Calculated properties

Calculations on GaZr3N5 in Cmc21 with r²SCAN yield a density of 6.12 g/cm³, an energy above competing phases of 66 meV/atom and a cohesive energy of 6.36 eV/atom.
Calculations on LaCr3Sn in P21/m with r²SCAN yield a largest atomic moment of 3.07 μB, a magnetisation of 0.00 T and a size of the spin polarisation at Fermi level of 0.00 %.
With r2SCAN+U, we obtain for NaGaCr$_{2}$O$_{4}$ in R3m, no. 160 a states at Fermi level of 0.03 per eV per atom.
With r2SCAN+rVV10, we obtain for Mn2VTe5 in C2/m a largest atomic moment of 3.91 μB, a magnetisation of 0.50 T, a size of the spin polarisation at Fermi level of 80 % and a lead of parallel spins over the best other order of 46 meV per magnetic atom.
With r²SCAN, we obtain for MnRhAl in P4/mmm, no. 123 a bulk modulus of 140 GPa.
Calculations on SnNbO3 in Ima2 with r2SCAN+rVV10 yield an energy of formation of -2.25 eV per atom.
Calculations on the (10$\bar{1}$2) facet of Cr$_{2}$Ru$_{3}$Al in P$\bar{3}$m1, no. 164 with GGA-PBEsol yield a work function of 4.94 eV.
With GW (G0W0@r2SCAN), we obtain for SnGe$_{7}$P$_{16}$ in Pm, no. 6 a calculated band gap of 1.82 eV.
With r²SCAN, we obtain for BaLaSbO$_{5}$ in P2$_{1}$/c, no. 14 a net moment of 0.00 μB per atom.
With r2SCAN+U+rVV10, we obtain for Fe$_{3}$S$_{2}$Cl$_{5}$ in Imm2, no. 44 a density of 2.97 g/cm³ and an energy above competing phases of 229 meV/atom.
Calculations on TaFeAl$_{2}$ in C2/m, no. 12 with r²SCAN yield a volume of 14.3 Å³ per atom.
Calculations on the (10$\bar{1}$0) facet of Y$_{6}$MnTe$_{2}$ in P$\bar{6}$2m, no. 189 with r²SCAN yield a surface energy of 0.67 J/m².
With r²SCAN, we obtain for Cu$_{2}$PtRuO$_{5}$ in P2/m, no. 10 a density of 8.23 g/cm³, an energy above competing phases of 110 meV/atom, a cohesive energy of 4.53 eV/atom and a states at Fermi level of 0.30 per eV per atom.
With r2SCAN+rVV10, we obtain for SnMoN in P$\bar{1}$, no. 2 a volume of 19.4 Å³ per atom.
Calculations on NbFeSn in F$\bar{4}$3m, no. 216 with r²SCAN yield a bulk modulus of 131 GPa.
Calculations on VCrAl in P$\bar{3}$m1, no. 164 with r²SCAN yield a shear modulus of 86 GPa and a Young's modulus of 206 GPa.